First-principles data

Compound & System & Functional & Remark & Surface energy γ (mean of both faces, relative to the equally strained crystal and free H2O at 0 K) [J/m2] & Energy relative to the bulk monoclinic (P21/c) phase without strain and free H2O at 0 K [meV per cation] & Bulk energy change from the unstrained monoclinic (P21/c) phase to the parent crystal at the slab's strain [meV per cation] \\
\hline
polar o-phase (Pca21) HfO$_2$ (001) film with 6 layers of metal ions and vacuum on both sides & in-plane lattice biaxially strained by +1.5%, c is the polar axis, negative face decorated with H⁺ and positive face with OH⁻, each at 1 per 27 Å² & one-shot HSE06 on r²SCAN+rVV10 orbitals and geometries & not checked against measurements & 1.26 & 447.0 & 91.8 \\